Computed values

Q³ α-cristobalite SiO2(101) surface (4.9 SiOH nm⁻²), band of the rock of CH3 bonded to Si (the 3rd highest in wavenumber of 4 such; one mode per cell) at the reacting site after the step O-H* + SiMe3Cl → O-SiMe2Cl* + CH4, A_cell = 1.6 nm² by r2SCAN+rVV10 (remark: not checked against measurements; the product may have lower forms) => integrated IR absorption intensity per cell, polarised along the surface normal 0.2 km/mol